Simulation summary

At the SOGGA level, the neutral indium vacancy (next to 2 N) in In4NAs3 in Amm2 (32-atom supercell, referenced to the pure elements) (remark: doubtful: it includes the strain energy of another functional's geometry) shows a defect formation energy of 2.3 eV.

According to OFR2, neutral magnesium on the copper site (site 4 of 4) in Cu8YMg3 in Cm (36-atom supercell, referenced to the pure elements) (remark: doubtful: it includes the strain energy of another functional's geometry) has a defect formation energy of 0.4 eV.

According to r²SCAN, the neutral germanium vacancy in SnBa2Ge in P21/m (32-atom supercell, referenced to the pure elements) has a defect formation energy of 1.7 eV.

At the PBEsol level, the neutral phosphorus vacancy (site 2 of 3) in Nb4AsP3 in Pc (32-atom supercell, referenced to the pure elements) shows a defect formation energy of 4.7 eV.

At the MACE-MPA-0+D3(BJ) (machine-learned potential) level, the neutral aluminum vacancy (site 2 of 4) in Al4In2P5Sb in Cm (36-atom supercell, referenced to the pure elements) shows a defect formation energy of 3.3 eV.

According to PBEsol, a neutral Ta-on-In antisite (next to 6 In and 6 Ta) in TaNbInC in P-6m2 (32-atom cell, from the pure elements) has a defect formation energy of 0.5 eV.

At the mBEEF level, the neutral rhodium vacancy in Al5RhTi in P4/mmm (28-atom supercell, referenced to the pure elements) (remark: doubtful: it includes the strain energy of another functional's geometry) shows a defect formation energy of 3.3 eV.

According to r²SCAN, neutral magnesium on the zinc site in ZnPd2LaMg in I-4m2 (25-atom supercell, referenced to the pure elements) has a defect formation energy of 0.1 eV.

At the PBEsol level, the neutral fluorine vacancy (site 3 of 3) in AlNa3F6 in P21/c (40-atom supercell, referenced to the pure elements) shows a defect formation energy of 6.6 eV.

According to r²SCAN, a neutral barium self-interstitial in BiRhBaO6 in P312 (27-atom supercell, referenced to the pure elements) has a defect formation energy of -4.5 eV.

At the LDA level, a neutral interstitial hydrogen atom in Al5GaSb6 in R3 (48-atom supercell, referenced to the pure elements) (remark: doubtful: it includes the strain energy of another functional's geometry) shows a defect formation energy of 1.1 eV.

According to PET-OMat-S (machine-learned potential), the neutral tellurium vacancy (site 2 of 6) in Ge3BiGaTe6 in Cm (33-atom supercell, referenced to the pure elements) (remark: doubtful: it includes the strain energy of another functional's geometry) has a defect formation energy of 0.8 eV.